According to HSE06, As on Zr's site in monoclinic ZrO2 in P21/c (charge 0, spin 1/2, about C1 symmetry, nucleus: Zr with 7 O at 2.04 to 2.27 Å, 3.68 Å from the atom with the most spin) (remark: this charge is never the stable one; the isotropic part is numerically unsure by about 3 MHz; the isotropic part lacks core polarization) has a ⁹¹Zr hyperfine interaction tensor eigenvalue closest to zero of -5.01 MHz, an A(⁹¹Zr) principal value (middle in magnitude) of -5.30 MHz and a largest-magnitude principal value of the ⁹¹Zr hyperfine tensor of -10.3 MHz. At the HSE06 level, a N-for-O substitution (N$_\text{O}$) in HZO in Pc (polar orthorhombic phase, Hf and Zr in alternate (001) planes, charge +2, spin 1/2, on the O site with 2 Hf and 1 Zr at a mean 2.11 Å, about C1 symmetry, nucleus: Zr with 7 O at 2.02 to 2.45 Å, 3.25 Å from the atom with the most spin) (remark: the isotropic part is numerically unsure by about 3 MHz; the isotropic part lacks core polarization) shows a ⁹¹Zr hyperfine interaction tensor eigenvalue closest to zero of -11.0 MHz, an A(⁹¹Zr) principal value (middle in magnitude) of -11.2 MHz and a largest-magnitude principal value of the ⁹¹Zr hyperfine tensor of -17.7 MHz. According to HSE06, interstitial Zr (Zr$_\text{i}$) in silicon (charge +1, spin 3/2, about Td symmetry, nucleus: Zr with 10 Si at 2.52 to 2.81 Å, part of the defect and with the most spin) (remark: hardly checked against measurements for such a metal; much of the isotropic part may be the PAW potential's error; the isotropic part is numerically unsure by about 3 MHz; the orbital term is left out, and may be large; the isotropic part lacks core polarization) has a ⁹¹Zr hyperfine interaction tensor eigenvalue closest to zero of 26.1 MHz, an A(⁹¹Zr) principal value (middle in magnitude) of 26.1 MHz and a largest-magnitude principal value of the ⁹¹Zr hyperfine tensor of 26.1 MHz. According to HSE06, a Zr-for-Si substitution adjacent to a vacancy on the Si sublattice (Zr$_\text{Si}$–V$_\text{Si}$) in low quartz (silica) (charge -1, spin 1/2, about C1 symmetry, nucleus: Zr with 6 O at 1.96 to 2.42 Å, part of the defect, 2.42 Å from the atom with the most spin) (remark: the isotropic part is numerically unsure by about 3 MHz; the isotropic part lacks core polarization) has a ⁹¹Zr hyperfine interaction tensor eigenvalue closest to zero of 3.29 MHz, an A(⁹¹Zr) principal value (middle in magnitude) of 3.54 MHz and a largest-magnitude principal value of the ⁹¹Zr hyperfine tensor of 4.35 MHz. According to HSE06, a vacancy on the Si sublattice (V$_\text{Si}$) in zirconium silicate in I4$_1$/amd (charge -3, spin 1/2, about Cs symmetry, nucleus: Zr with 8 O at 1.91 to 2.37 Å, 4.52 Å from the atom with the most spin) (remark: this charge is never the stable one; the isotropic part is numerically unsure by about 3 MHz; the isotropic part lacks core polarization) has a ⁹¹Zr hyperfine interaction tensor eigenvalue closest to zero of -2.57 MHz, an A(⁹¹Zr) principal value (middle in magnitude) of -2.67 MHz and a largest-magnitude principal value of the ⁹¹Zr hyperfine tensor of -4.30 MHz.